Calculated properties

According to DFT (r2SCAN), an O atom (bonded to 1 In, 1 Ga and 1 Zn; 3.49 Å from the defect) at an O vacancy holding one H (charge +1; as H on metal; the missing O was bonded to 1 Ga and 2 Zn; nearest metals Zn at 1.8 Å, Zn at 2.6 Å, Ga at 3.5 Å, Zn at 3.6 Å and Zn at 3.6 Å) in amorphous InGaZnO4 (remark: not checked against measurements; a learned potential made the glass; includes a lasting rearrangement of the glass; without the cell's charged background, about 0.2 eV higher per unit of positive charge; with the core hole its sign may differ) has an initial-state O 1s core-level binding energy shift relative to the O average in the defect-free film of 0.13 eV and an O 1s binding energy shift without final-state effects, relative to the same atom in the absence of the defect of -0.14 eV.